Computed values

compound  symmetry  system  theory  result
Mn₂CoAl  F4̄3m, No. 216  -  PBEsol+DMFT  maximum dynamically screened moment of a d shell in the paramagnetic state 3.160 μ_B; maximum equal-time d-shell moment 3.415 μ_B
Mn₂CoGe  F4̄3m, No. 216  -  PBEsol+DMFT  maximum dynamically screened moment of a d shell in the paramagnetic state 3.321 μ_B; maximum equal-time d-shell moment 3.525 μ_B
ZrPdHg₂  P4/mmm, No. 123  -  PBEsol+DMFT  maximum dynamically screened moment of a d shell in the paramagnetic state 0.022 μ_B; maximum equal-time d-shell moment 0.704 μ_B; effective mass enhancement 1.006
V₃W₆Cr₂  -  (110)-oriented slab, approximately 8 Å thick, indexed in the ordered unit cell, with Mo on the outermost Cr sites  PBEsol+DMFT  maximum dynamically screened moment of a d shell in the paramagnetic state 0.299 μ_B; maximum equal-time d-shell moment 1.951 μ_B; effective mass enhancement 1.137
Na₂MnSnO₄  P2/m, No. 10  Fe dopant on a Mn site, 1 of 4 replaced  PBEsol+DMFT  maximum dynamically screened moment of a d shell in the paramagnetic state 4.846 μ_B; maximum equal-time d-shell moment 4.861 μ_B
CrNi₆Sb  P4/mmm, No. 123  -  PBEsol+DMFT  maximum dynamically screened moment of a d shell in the paramagnetic state 2.821 μ_B; maximum equal-time d-shell moment 3.266 μ_B
TiCo₃  -  (0001)-oriented slab, ~8 Å thick, outermost Ti replaced by Ta  PBEsol+DMFT  maximum dynamically screened moment of a d shell in the paramagnetic state 0.537 μ_B; maximum equal-time d-shell moment 1.617 μ_B; effective mass enhancement 1.719
LiMnF₄(010) surface  P2₁/c, No. 14  4.6 Å thick film  PBEsol+DMFT  maximum dynamically screened moment of a d shell in the paramagnetic state 3.927 μ_B; maximum equal-time d-shell moment 3.979 μ_B